Q: What does GGA-PBEsol give for BaSrTi2O6 (BST 50/50) (P4mm)?
A: The a-axis length is 3.929 Å, the unit-cell edge length c is 7.944 Å, the crystal density is 5.642 g/cm^3, the average nearest-neighbor distance is 2.079 Å, the smallest first-neighbour distance of strontium is 2.688 Å and the distance from Sr to its farthest first-shell neighbor is 2.805 Å.

Q: What does PBE+D3(BJ) give for ScB5N6 (R32) (external pressure of 1 GPa)?
A: The a-axis length is 4.620 Å, the unit-cell edge length c is 18.07 Å, the crystal density is 2.729 g/cm^3, the average nearest-neighbor distance is 1.506 Å, the smallest first-neighbour distance of nitrogen is 1.382 Å and the distance from N to its farthest first-shell neighbor is 1.542 Å.

Task: estimate the GGA-PBEsol result for ZnPbSe2 (R3m).
Answer: a-axis length 4.057 Å, unit-cell edge length c 24.49 Å, crystal density 6.145 g/cm^3, average nearest-neighbor distance 2.560 Å, smallest first-neighbour distance of lead 2.815 Å and distance from Pb to its farthest first-shell neighbor 2.815 Å

Task: estimate the r²SCAN result for NiCoGeSi (Pmm2) (ε_biax = -1% in the (100) plane).
Answer: a-axis length 3.017 Å, cell parameter along the b axis 3.327 Å, unit-cell edge length c 4.716 Å, crystal density 7.659 g/cm^3, average nearest-neighbor distance 2.327 Å and smallest first-neighbour distance of cobalt 2.347 Å

Task: estimate the r²SCAN result for Zr5CN4 (C2/m) (ε_biax = -0.8% in the (100) plane).
Answer: a-axis length 10.86 Å, cell parameter along the b axis 3.236 Å, unit-cell edge length c 7.932 Å, crystal density 7.163 g/cm^3, average nearest-neighbor distance 2.277 Å and smallest first-neighbour distance of zirconium 2.271 Å

Task: estimate the r²SCAN result for In12CuAg2Au (Pmm2).
Answer: a-axis length 4.682 Å, cell parameter along the b axis 5.973 Å, unit-cell edge length c 14.00 Å, crystal density 7.863 g/cm^3, average nearest-neighbor distance 2.788 Å and smallest first-neighbour distance of indium 2.659 Å

Q: What does GGA-PBE give for Al9Co2Sm2Tm (Immm)?
A: The a-axis length is 4.307 Å, the cell parameter along the b axis is 9.697 Å and the unit-cell edge length c is 12.21 Å.

Q: What does r²SCAN give for V4NbSi3 (I4/mcm) (ε_biax = +1.2% in the (001) plane)?
A: The a-axis length is 9.611 Å, the unit-cell edge length c is 4.785 Å, the crystal density is 5.724 g/cm^3, the average nearest-neighbor distance is 2.470 Å, the smallest first-neighbour distance of vanadium is 2.496 Å and the distance from V to its farthest first-shell neighbor is 3.147 Å.